{"formula": "monoclinic zirconium oxide", "sg": "P21/c", "case": "complex of C substituting for O and Sr substituting for Zr (C_{O}–Sr_{Zr}), charge -1, spin 1/2, on the O site with 3 Zr at a mean 2.09 Å, about C1 symmetry, nucleus: Sr with 6 O at 2.29 to 2.50 Å, part of the defect, 2.9 Å from the atom with the most spin", "xc": "HSE06", "quadrupole coupling eQVzz/h of ⁸⁷Sr [MHz]": 67.6, "field-gradient asymmetry η": 0.34, "net spin on the atom (in its Voronoi cell) [electrons]": 0.003, "net s spin on the atom (in its PAW sphere) [electrons]": -0.001, "net d spin on the atom (in its PAW sphere) [electrons]": 0.001}
{"formula": "monoclinic HfO2", "sg": "P21/c", "case": "Sr on Hf's site next to W on Hf's site, charge -1, spin 1/2, about C1 symmetry, nucleus: Sr with 7 O at 2.28 to 2.46 Å, part of the defect, 3.32 Å from the atom with the most spin", "xc": "HSE06", "quadrupole coupling eQVzz/h of ⁸⁷Sr [MHz]": 45.0, "field-gradient asymmetry η": 0.63, "net spin on the atom (in its Voronoi cell) [electrons]": 0.000, "net s spin on the atom (in its PAW sphere) [electrons]": 0.001}
{"formula": "tetragonal strontium titanium oxide", "case": "Au substituting for Ti (Au_{Ti}), charge -2, spin 1/2, about C1 symmetry, nucleus: Sr with 11 O at 2.55 to 2.91 Å, 3.4 Å from the atom with the most spin", "xc": "PBEsol on HSE06 geometries", "remark": "this charge is never the stable one; some of the distortion may be the host's own", "quadrupole coupling eQVzz/h of ⁸⁷Sr [MHz]": -13.9, "net spin on the atom (in its Voronoi cell) [electrons]": -0.001}
{"formula": "hexagonal lanthanum(III) oxide", "sg": "P-3m1", "case": "complex of Sr substituting for La and Y substituting for La (Sr_{La}–Y_{La}), charge 0, spin 1/2, about C1 symmetry, nucleus: Sr with 7 O at 2.42 to 2.88 Å, part of the defect, 2.72 Å from the atom with the most spin", "xc": "DD-PBE0 on HSE06 geometries", "remark": "a lower, rearranged state exists", "quadrupole coupling eQVzz/h of ⁸⁷Sr [MHz]": 52.8, "net spin on the atom (in its Voronoi cell) [electrons]": -0.007}